Simulation summary

compound  system  functional  remark  shortest Ti–Si bond length [angstrom]  distance from Ti to its farthest bonded Si neighbor [angstrom]  Ti–N bond length to the adsorbate [angstrom]
TiSi2(001) (Strukturbericht C54, clean surface)  surface Ti atom (bonded to 8 Si, and to N of the adsorbate; 0.2 Å above the adsorbate-free surface's top heavy atom; one of 2 alike) beside intact adsorbed HfCp(NMe2)3, adsorbed at an areal density of 0.64/nm²  r2SCAN+rVV10  the thin slab distorts; the surface is metastable, as it has a lower form; partly dissociated, with a bond stretched by over 18%  2.66  3.00  2.19